Computed values

- Li5SbO5 (C2/m, #12), same cell size and shape as Li5BiO5: DFT-PBEsol calculated electronic band gap 2.6 eV
- InFe2 (P-3m1, #164): LDA+SOC magnetic moment 1.5 Bohr magnetons per atom
- zinc-blende CdSe (F-43m, #216), ε_[111] = +2.25%, uniaxial: DFT-r2SCAN harmonic mean of the directional hole effective masses 0.233 m₀, energy relative to the unstrained structure 2.523 meV/atom, axial stress under uniaxial loading (tensile positive) 1.366 GPa [lab value: unstrained CdSe (P63mc): hole mass = 0.6 m_e (density-of-states)]
- NiAgPd2In2 (P3m1), +2% biaxial strain in the (11-20) plane: DFT-HSE06 cell volume per atom 17 Å^3/atom